- wurtzite ZnO (P63mc), Tc on Zn's site, charge +2, spin 1/2, about Cs symmetry, nucleus: O with 3 Zn at 1.95 to 1.97 Å and 1 Tc at 2.15 Å, 2.15 Å from the atom with the most spin: DD-PBE0 on HSE06 geometries (remark: the ground state is unsure) ¹⁷O quadrupolar coupling constant C_Q 0.65 MHz, atomic spin population (Voronoi partitioning) 0.011 electrons
- HZO (Pc), Ti-F pair (Ti(Hf)–F(O)), polar orthorhombic phase, Hf and Zr in alternate (001) planes, charge 0, spin 1/2, on the O site with 2 Hf and 1 Zr at a mean 2.11 Å, about C1 symmetry, nucleus: O with 1 Ti at 2.10 Å, 2 Zr at 2.12 to 2.25 Å and 1 Hf at 2.21 Å, 2.1 Å from the atom with the most spin: r²SCAN on HSE06 geometries ¹⁷O quadrupolar coupling constant C_Q -0.80 MHz, atomic spin population (Voronoi partitioning) 0.017 electrons